Computed values

* HfNi2Si3 (I4/mmm), (114) surface, no spin: DFT-r2SCAN specific surface energy 1.87 J/m2
* AlAgSeS (Cc, monoclinic), (010) surface plane: r2SCAN+rVV10 specific surface energy 0.60 J/m2
* ZrUC2 (R-3m, rhombohedral), (10-14) surface plane: DFT (LDA) specific surface energy 1.87 J/m2
* HfCuLiSe3 (Pnma, orthorhombic), (100) surface plane: DFT-r2SCAN specific surface energy 0.14 J/m2